crystal, space group, system, method, remark, result, experiment
cobalt tungsten phosphide CoWP, Pnma, "(001) surface plane, film 13.4 angstroms in thickness", DFT (PBEsol), -, work function 4.4 eV, -
chalcopyrite MgGeAs2, -, "(110) surface plane, film 6.3 angstroms in thickness", DFT-LDA, -, electron affinity 4.8 eV, -
Sn2SiGeSe8, -, free-standing 2D crystal, PW91, doubtful: it includes the strain energy of another functional's geometry, energy of formation -0.3 eV/atom, -
NbHfCN, R3m, "Mo_Nb, substituted fraction x = 1/7", SevenNet-l3i5 (machine-learned potential), -, substitution energy 1.6 eV, -
Ta5Nb, P2/m, "(100) surface, 5.7 Å film", DFT (PBE), -, density of states within about 0.2 eV of the Fermi level 1.122 states/eV per atom, -
hafnium zirconium oxide HfZrO4, I-4m2, "Sc_Hf, substituted fraction x = 1/5", DFT (PBEsol), -, lattice constant a 4.001 Å; lattice constant c 10.54 Å; mean distance from the doped site to its 6 nearest neighbours 2.099 Å; change in volume per atom -0.011 %, -
tungsten tantalum oxide WTa3O8, Cmmm, "(010) surface plane, film 3.5 angstroms in thickness", DFT (PBE), -, mean distance to the nearest neighbour 1.977 Å; distance between the film's outermost nuclei 2.607 Å; shortest distance between two atoms 1.905 Å, -
Co2GeSi, P2_1, "neutral Vac_Co (next to 6 Co, 3 Ge and 4 Si), 32-atom simulation cell, with respect to the elemental phases", r2SCAN meta-GGA, -, defect formation energy 0.9 eV, -
PtPdSi, I-4m2, -, PET-OMAD-S (machine-learned potential), doubtful, shear modulus (Hill average) 40.28 GPa; Young's modulus (Hill average) 113.1 GPa; elastic constant C11 255.1 GPa; elastic constant C12 159.6 GPa; elastic constant C13 173.6 GPa; elastic constant C33 245.3 GPa, -
Pt2SeSTe2, P3m1, -, rev-vdW-DF2, doubtful: it includes the strain energy of another functional's geometry, energy of mixing from PtSTe and PtSeTe in the P-3m1 structure 4.062 meV/atom, -
scandium tantalum niobium oxide Sc2TaNbO8, Immm, "(001) surface plane, film 10.3 angstroms in thickness", r2SCAN meta-GGA, -, theoretical band gap 2.5 eV, -
BiNbO4, P2/c, "(010) surface, 17.2 Å film", HSE06@PBE, -, theoretical band gap 3.9 eV, bulk BiNbO4 (phase not stated): band gap 3.5 eV